Compound	Space group	System	Theory	Volume per atom [Å³ per atom]
Al2PAs	P-4m2, No. 115	under 4 GPa pressure	MS0	20.9